DFT results

| Compound | Symmetry | System | Method | Remark | Result | experimental value |
|---|---|---|---|---|---|---|
| Al3B5N8 | C2, #5 | - | GGA-PBE | doubtful | harmonic mean of the directional hole effective masses 1.472 m_e | - |
| Cr9LaGe4 | I4/mcm, #140 | - | GGA-PBE | - | magnetization M 0.0 μB per atom | - |
| MoW3S6Te2 | Pm, #6 | +0.75% biaxial strain in the (001) plane | r2SCAN+D3(BJ) | - | lattice constant a 5.649 Å; unit-cell edge length b 3.284 Å; cell parameter along the c axis 13.10 Å; crystal density 7.490 g cm⁻³; mean distance to the closest neighbouring atom 2.455 Å; shortest Mo–neighbor distance in the first coordination shell 2.411 Å | - |
| Pb3Zn2SeTe4 | C2/m | +1.6% uniaxial strain along [100] | r²SCAN | - | d_max from Zn to its first coordination shell 2.710 Å; mean transverse strain ε_trans -0.374 % | - |
| Zr2NCl | P-6m2, #187 | +1.2% biaxial strain in the (0001) plane | GGA-PBE | - | volume per atom 16 Å^3/atom | - |
| Ba3W2O8 | R-3m | - | GGA-PBE | - | formation energy -2.4 eV per atom | - |
| VNb3N4 | R-3m | - | GGA-PBE | - | DOS within ~0.2 eV of EF 0.586 states/eV per atom | - |
| TaYBr7Cl | P1, #1 | -2.4% biaxial strain in the (100) plane | PBE+D3(BJ) | doubtful | electron effective mass m* 1.95 m_e | - |
| CuAl3 | C2/m | +1.2% uniaxial strain along [100] | GGA-PBEsol | without LO-TO splitting | highest optical phonon frequency at Γ 352 cm-1 | - |
| GaSc7N8 | P-6m2, #187 | - | GGA-PBEsol | - | electron effective mass m* 0.48 m_e | - |
| ZnMg2O3 | P-3m1, #164 | +2% uniaxial strain along [0001], other dimensions held | GGA-PBE | without LO-TO splitting | highest optical phonon frequency at Γ 588 cm-1 | - |
| rhombohedral barium metatitanate | - | -1.6% biaxial strain in the (10-10) plane | GGA-PBE | - | electron effective mass m* 0.83 m_e | BaTiO3 (P4mm): electron mass = 6.5 m_e (n-type) |
| SnHfZrPb3O9 | Pm, #6 | +1% uniaxial strain along [100], other dimensions held | GGA-PBEsol | - | mean distance to the closest neighbouring atom 2.102 Å; shortest Hf–neighbor distance in the first coordination shell 1.990 Å; d_max from Hf to its first coordination shell 2.205 Å | - |
| Cu5Co3 | P-6m2 | on the lattice of Cu5Al3 | GGA-PBE | - | DOS within ~0.2 eV of EF 1.163 states/eV per atom; electron spin polarization in an energy window around EF -71.52 %; max. atomic spin moment ms 1.745 μB | - |
| AuNaBr2 | R-3m, #166 | at 1 GPa | GGA-PBEsol | - | volume per atom 24 Å^3/atom | - |
| PbBi2ZnO6 | R3, #146 | - | HSEsol | - | calculated band-gap energy 2.8 eV | - |